Computed values

rutile SnO2, Al–vacancy defect pair (Al_Sn–V_O), charge +2, spin 1/2, about Cs symmetry, nucleus: O with 1 Al at 2.03 Å and 2 Sn at 2.24 to 2.26 Å, with the most spin | hybrid DFT (HSE06) | isotropic ¹⁷O hyperfine coupling a -54.2 MHz | axial ¹⁷O hyperfine coupling b (A∥ = a + 2b) -129 MHz | quadrupole coupling eQVzz/h of ¹⁷O -12.7 MHz | field-gradient asymmetry η 0.13 | net spin on the atom (in its Voronoi cell) 0.871 electrons | net s spin on the atom (in its PAW sphere) 0.013 electrons
monoclinic HfO2, C–F defect pair (C_O–F_i), charge 0, spin 1/2, on the O site with 3 Hf at a mean 2.08 Å, about C1 symmetry, nucleus: O with 4 Hf at 2.10 to 2.26 Å, 2.72 Å from the atom with the most spin | hybrid DFT (HSE06) (remark: a lower, rearranged state exists) | isotropic ¹⁷O hyperfine coupling a -16.6 MHz | axial ¹⁷O hyperfine coupling b (A∥ = a + 2b) -3.45 MHz | quadrupole coupling eQVzz/h of ¹⁷O -1.12 MHz | field-gradient asymmetry η 0.27 | net spin on the atom (in its Voronoi cell) 0.026 electrons | net s spin on the atom (in its PAW sphere) 0.002 electrons
wurtzite ZnO, Al–vacancy defect pair (Al_Zn–V_Zn), charge +1, spin 1, about Cs symmetry, nucleus: O with 3 Zn at 1.89 to 1.91 Å, 3.47 Å from the atom with the most spin | DD-PBE0 on HSE06 geometries | isotropic ¹⁷O hyperfine coupling a -4.89 MHz | axial ¹⁷O hyperfine coupling b (A∥ = a + 2b) -4.30 MHz | quadrupole coupling eQVzz/h of ¹⁷O 2.56 MHz | net spin on the atom (in its Voronoi cell) 0.054 electrons
Si2N2O (Cmc21), vacancy of O next to a vacancy of Si, charge 0, spin 1, about C1 symmetry, nucleus: O with 2 Si at 1.61 to 1.64 Å, 5.21 Å from the atom with the most spin | PBEsol on HSE06 geometries (remark: the ground state is unsure) | isotropic ¹⁷O hyperfine coupling a -1.67 MHz | axial ¹⁷O hyperfine coupling b (A∥ = a + 2b) -1.12 MHz | quadrupole coupling eQVzz/h of ¹⁷O -5.02 MHz | net spin on the atom (in its Voronoi cell) 0.012 electrons
α-Al2O3, O interstitial (O_i), charge +2, spin 1, about C1 symmetry, nucleus: O with 1 O at 1.33 Å and 1 Al at 1.87 Å, part of the defect and with the most spin | hybrid DFT (HSE06) (remark: a lower, rearranged state exists; the ground state is unsure) | isotropic ¹⁷O hyperfine coupling a -58.8 MHz | axial ¹⁷O hyperfine coupling b (A∥ = a + 2b) -36.6 MHz | quadrupole coupling eQVzz/h of ¹⁷O -12.3 MHz | field-gradient asymmetry η 0.63 | net spin on the atom (in its Voronoi cell) 0.694 electrons | net s spin on the atom (in its PAW sphere) 0.018 electrons
monoclinic ZrO2 (P2_1/c, No. 14), Fe replacing Zr (Fe_Zr), charge +2, spin 3, about C1 symmetry, nucleus: O with 1 Fe at 2.21 Å and 2 Zr at 2.25 to 2.30 Å, 2.21 Å from the atom with the most spin | PBEsol on HSE06 geometries (remark: not a gapped ground state in this method) | isotropic ¹⁷O hyperfine coupling a -13.0 MHz | axial ¹⁷O hyperfine coupling b (A∥ = a + 2b) -13.1 MHz | quadrupole coupling eQVzz/h of ¹⁷O -8.39 MHz | net spin on the atom (in its Voronoi cell) 0.795 electrons
alpha-quartz SiO2 (P3221), Sb on Si's site, charge 0, spin 1/2, about C1 symmetry, nucleus: O with 1 Si at 1.61 Å and 1 Sb at 1.91 Å, 1.91 Å from the atom with the most spin | PBEsol on HSE06 geometries | isotropic ¹⁷O hyperfine coupling a -46.6 MHz | axial ¹⁷O hyperfine coupling b (A∥ = a + 2b) -4.21 MHz | quadrupole coupling eQVzz/h of ¹⁷O -6.45 MHz | net spin on the atom (in its Voronoi cell) 0.027 electrons
rutile TiO2 (P42/mnm), Cu on Ti's site, charge +2, spin 5/2, about C1 symmetry, nucleus: O with 1 Cu at 1.97 Å and 2 Ti at 2.13 to 2.16 Å, 1.97 Å from the atom with the most spin, mean of 3 alike | DD-PBE0 on HSE06 geometries (remark: a lower, rearranged state exists) | isotropic ¹⁷O hyperfine coupling a -16.0 MHz | axial ¹⁷O hyperfine coupling b (A∥ = a + 2b) -22.1 MHz | quadrupole coupling eQVzz/h of ¹⁷O -11.9 MHz | net spin on the atom (in its Voronoi cell) 0.973 electrons
beta-Ga2O3 (C2/m, No. 12), Ga vacancy (V_Ga), charge +2, spin 3/2, on the Ga site with 4 O at a mean 1.84 Å, about C1 symmetry, nucleus: O with 1 O at 1.31 Å and 2 Ga at 2.01 to 2.22 Å, 5.48 Å from the atom with the most spin | PBEsol on HSE06 geometries (remark: a lower, rearranged state exists; the state is in doubt; the ground state is unsure) | isotropic ¹⁷O hyperfine coupling a -6.18 MHz | axial ¹⁷O hyperfine coupling b (A∥ = a + 2b) -20.1 MHz | quadrupole coupling eQVzz/h of ¹⁷O -12.6 MHz | net spin on the atom (in its Voronoi cell) 0.367 electrons
zircon-type HfSiO4, N–vacancy defect pair (N_O–V_O), charge +2, spin 1/2, about Cs symmetry, nucleus: O with 1 Si at 1.63 Å and 2 Hf at 2.13 to 2.28 Å, 2.9 Å from the atom with the most spin, mean of 2 alike | r2SCAN on HSE06 geometries (remark: in a test radical the isotropic part was over 25% off the all-electron value) | isotropic ¹⁷O hyperfine coupling a -2.05 MHz | axial ¹⁷O hyperfine coupling b (A∥ = a + 2b) -2.47 MHz
alpha-quartz GeO2, N replacing O (N_O), charge 0, spin 1/2, about C1 symmetry, nucleus: O with 2 Ge at 1.74 Å, 2.96 Å from the atom with the most spin | hybrid DFT (HSE06) | isotropic ¹⁷O hyperfine coupling a -3.77 MHz | axial ¹⁷O hyperfine coupling b (A∥ = a + 2b) -1.26 MHz | quadrupole coupling eQVzz/h of ¹⁷O -7.66 MHz | field-gradient asymmetry η 0.55 | net spin on the atom (in its Voronoi cell) 0.006 electrons | net p spin on the atom (in its PAW sphere) 0.005 electrons
bixbyite In2O3 (Ia-3), vacancy of In next to a vacancy of O, charge 0, spin 1/2, on the In site with 6 O at a mean 2.19 Å, about C1 symmetry, nucleus: O with 3 In at 2.11 to 2.13 Å, 2.99 Å from the atom with the most spin | r2SCAN on HSE06 geometries (remark: this charge is never the stable one; in a test radical the isotropic part was over 25% off the all-electron value) | isotropic ¹⁷O hyperfine coupling a -8.85 MHz | axial ¹⁷O hyperfine coupling b (A∥ = a + 2b) -8.69 MHz
InGaZnO4 (P2/m), Sn on In's site next to Zn on Ga's site, Ga and Zn ordered in rows, charge +1, spin 1/2, on the In site with 6 O at a mean 2.19 Å, about Cs symmetry, nucleus: O with 1 Zn at 2.00 Å and 3 In at 2.16 to 2.17 Å, 2.89 Å from the atom with the most spin, mean of 2 alike | PBEsol on HSE06 geometries (remark: not a gapped ground state in this method) | isotropic ¹⁷O hyperfine coupling a -5.52 MHz | axial ¹⁷O hyperfine coupling b (A∥ = a + 2b) -8.56 MHz | net spin on the atom (in its Voronoi cell) 0.055 electrons